Crystal & Symmetry & Case & Functional & Remark & Result \\
\hline
Ba1 Co1 Cu1 P2 & #119 & - & SevenNet-l3i5 (machine-learned potential) & - & B0 82 GPa \\
LiBiTe2 & R-3m & - & r2SCAN & - & electron effective mass m* 0.19 m_e \\
Ba1 Se2 Te1 & #9 & - & HSE06 & doubtful: it relaxed to a cell whose proportions differ from the given one's by over 8% & volume per atom 38.4 Å^3/atom \\
ordered In0.5Ga0.5Sb0.75As0.25 & #156 & - & PBEsol & - & near-Fermi-level density of states (DOS, window half-width ≈ 0.2 eV) 0.082 states/eV per atom; Hill-averaged shear modulus GH 23.71 GPa; Hill-averaged Young's modulus 61.06 GPa; elastic stiffness coefficient c11 78.68 GPa; elastic stiffness coefficient c12 34.59 GPa; elastic stiffness coefficient c13 25.66 GPa \\
SnS2 & R-3m & +0.8% biaxial strain in the (0001) plane & HSE06+D3(BJ) & - & volume per atom 22.0 Å^3/atom \\
C1 Si1 Y3 & #221 & - & SevenNet-l3i5 (machine-learned potential) & without LO-TO splitting & top zone-centre optical mode 402 cm^-1 \\
Mo1 Si6 Ti2 & #21 & - & PBEsol & - & near-Fermi-level density of states (DOS, window half-width ≈ 0.2 eV) 0.288 states/eV per atom \\
I2 Li4 O1 & #139 & at the lattice parameters of Li4OBr2 & PBEsol & without LO-TO splitting & top zone-centre optical mode 616 cm^-1 \\
BaY2Ag3 & P4/mmm & - & vdW-DF2 & - & volume per atom 28.4 Å^3/atom \\
Al4 In3 P7 & #160 & ε = +3.6% along [1-100], all other strain components zero & PBEsol & - & strain energy 11.89 meV atom⁻¹; longitudinal stress in uniaxial tension (+) or compression (−) 4.609 GPa \\
Be1 Ge1 Hg1 Te4 & #82 & - & HSE06 & - & volumetric mass density 6.186 g cm⁻³; average nearest-neighbor distance 2.534 angstrom; lattice parameter a 6.093 angstrom; unit-cell edge length c 11.46 angstrom; mean bond length between the Te site and its 3 nearest neighbours 2.634 angstrom \\
Cu1 Gd1 Ge2 Mn1 & #119 & - & r2SCAN & - & near-Fermi-level density of states (DOS, window half-width ≈ 0.2 eV) 0.390 states/eV per atom; spin polarization around the Fermi energy -38.95 %; Hill-averaged shear modulus GH 57.20 GPa; Hill-averaged Young's modulus 143.5 GPa; elastic stiffness coefficient c11 174.7 GPa; elastic stiffness coefficient c12 43.91 GPa \\